Simulation summary

Calculations on CH2CHCHCH2 on the (111) surface of iridium with RPBE//rev-vdW-DF2 (remark: the same calculation in rev-vdW-DF2 missed its lab check on binding energies) yield a harmonic free energy of adsorption at 10 Pa (200 °C) of 0.42 eV, a harmonic free energy of adsorption at 10 Pa (300 °C) of 0.72 eV and a harmonic free energy of adsorption at 10 Pa (400 °C) of 1.01 eV.
Calculations on a free-standing (111) slab of polar orthorhombic (Pca21) HfO2 with 5 cation layers (polar axis c, with 1 H2O taken up on each face and 1 × (H⁺ taken off on the positive face and H⁺ added on the negative face) per 45 Å² cell) with one-shot HSE06 on r²SCAN+rVV10 orbitals and geometries (remark: not checked against measurements) yield a surface energy (mean of both faces, relative to the crystal and free H2O at 0 K) of 0.76 J/m2, an energy relative to the bulk monoclinic (P21/c) phase and free H2O at 0 K of 285.2 meV per cation, an energy of the crystal that it was cut from relative to the bulk monoclinic (P21/c) phase of 71.9 meV per cation and an energy change from the bare film (per cell, taking up H2O, negative if favorable) of -3.340 eV.
Calculations on the reaction Ta(NMe2)5 → Ta(NMe2)4* + NMe2* (Ta(NMe2)5 = pentakis(dimethylamido)tantalum) at a full inhibitor layer of butanethiol (bound by BuSH → C4H9* + S* + ½ H2; 2.7 per nm²), less one molecule per cell, on clean (110) facet of W (1.48 nm² cell) with r²SCAN+rVV10 (remark: not checked against measurements; from a constrained structure, not a true saddle; the inhibitors move aside, over an unknown barrier) yield a transition-state energy (relative to the separated reactants) of -0.01 eV, an activation barrier (from the adsorbed state) of 1.23 eV and a shift of the transition-state energy by the inhibitor (inhibited less uninhibited surface, each at its best site) of 2.54 eV.
Calculations on the reaction O-H* + APTES → O-Si(OEt)2(C3H8N)* + EtOH (APTES = (3-aminopropyl)triethoxysilane) on a-SiO2 (4.1 OH/nm²) (1.45 nm² cell, gas at 10 Pa) with transition-state theory on HSE06-D3(BJ)//r²SCAN+rVV10 (remark: r2SCAN+rVV10 missed its lab check on sticking probabilities; a lower path may exist; one patch of a glass that a learned potential made; the slab has a lower form; with estimated vibrations) yield a log10 of the net rate per site in s⁻¹, ignoring competing reactions (150 °C) of -2.0, a log10 of the net rate per site in s⁻¹, ignoring competing reactions (250 °C) of -0.1, a log10 of the net rate per site in s⁻¹, ignoring competing reactions (350 °C) of -0.8 and a log10 of the net rate per site in s⁻¹, ignoring competing reactions (450 °C) of -1.3.